DFT results

At the r2SCAN meta-GGA level, LiGaS2 (Pna21) shows a mean phonon frequency (Li) of 336 cm-1, a mean phonon frequency (Ga) of 184 cm-1 and a mean phonon frequency (S) of 253 cm-1.
According to r2SCAN meta-GGA, Ti2CaSrN4 (P4mm, #99) has a mean phonon frequency (Sr) of 141 cm-1, a mean phonon frequency (Ca) of 164 cm-1, a mean phonon frequency (Ti) of 349 cm-1 and a mean phonon frequency (N) of 464 cm-1.
At the r2SCAN+rVV10 level, Pt3CuO8 (R-3m, #166) shows a mean phonon frequency (Cu) of 227 cm-1, a mean phonon frequency (Pt) of 202 cm-1 and a mean phonon frequency (O) of 499 cm-1.
At the r2SCAN meta-GGA level, PbO2 (C2/m) shows a mean phonon frequency of 299 cm-1, a Debye temperature of the mean phonon frequency of 574 K, a widest phonon gap of 25 cm-1, a zero point energy of 55.6 meV/atom and an isochoric specific heat at 298 K of 0.255 J/(g K).
At the r2SCAN+rVV10 level, Mg2P2Se6 (R-3, #148) shows a mean phonon frequency (Mg) of 216 cm-1, a mean phonon frequency (P) of 386 cm-1 and a mean phonon frequency (Se) of 141 cm-1.
According to r2SCAN+rVV10, Mg4Te3S (Pmn21, #31) has a mean phonon frequency (Mg) of 233 cm-1, a mean phonon frequency (Te) of 94 cm-1 and a mean phonon frequency (S) of 228 cm-1.
According to r2SCAN+rVV10, MgB2F8 (C2/m, #12) has a mean phonon frequency (Mg) of 303 cm-1, a mean phonon frequency (B) of 904 cm-1 and a mean phonon frequency (F) of 372 cm-1.
At the r2SCAN meta-GGA level, Y2BaGe3O10 (P21/m, #11) shows a mean phonon frequency (Ba) of 95 cm-1, a mean phonon frequency (Y) of 191 cm-1, a mean phonon frequency (Ge) of 300 cm-1 and a mean phonon frequency (O) of 446 cm-1.
At the r2SCAN meta-GGA level, Na3FeS3 (P21/c) shows a mean phonon frequency (Na) of 148 cm-1, a mean phonon frequency (Fe) of 213 cm-1 and a mean phonon frequency (S) of 207 cm-1.
According to r2SCAN+U, MnRb2O3 (Cmcm, #63) has a mean phonon frequency (Rb) of 92 cm-1, a mean phonon frequency (Mn) of 321 cm-1 and a mean phonon frequency (O) of 376 cm-1.
At the r2SCAN meta-GGA level, Ga2(HPO3)3 (P63/m) shows a mean phonon frequency (Ga) of 227 cm-1, a mean phonon frequency (H) of 1464 cm-1, a mean phonon frequency (P) of 600 cm-1 and a mean phonon frequency (O) of 514 cm-1.
According to r2SCAN meta-GGA, Ba7GaB6O18 (R-3, #148) has a mean phonon frequency of 428 cm-1, a Debye temperature of the mean phonon frequency of 821 K, a widest phonon gap of 226 cm-1, a zero point energy of 79.6 meV/atom and an isochoric specific heat at 298 K of 0.409 J/(g K).
At the r2SCAN meta-GGA level, Rh3CuCa2O8 (Cm, #8) shows a mean phonon frequency (Ca) of 229 cm-1, a mean phonon frequency (Cu) of 171 cm-1, a mean phonon frequency (Rh) of 250 cm-1 and a mean phonon frequency (O) of 451 cm-1.
At the r2SCAN meta-GGA level, Pd9Si2 (Pnma, #62) shows a mean phonon frequency (Pd) of 137 cm-1 and a mean phonon frequency (Si) of 275 cm-1.
According to r2SCAN meta-GGA, RhInZnO4 (Imma, #74) has a mean phonon frequency (Zn) of 173 cm-1, a mean phonon frequency (In) of 181 cm-1, a mean phonon frequency (Rh) of 253 cm-1 and a mean phonon frequency (O) of 464 cm-1.
At the r2SCAN meta-GGA level, CaAsP (Pm, #6) shows a mean phonon frequency of 188 cm-1, a Debye temperature of the mean phonon frequency of 361 K, a widest phonon gap of 23 cm-1, a zero point energy of 35.0 meV/atom and an isochoric specific heat at 298 K of 0.474 J/(g K).